Simulation summary

orthorhombic Na4AsO5H (Pnma) was studied in r²SCAN+rVV10, where its theoretical band gap equals 4.31 eV.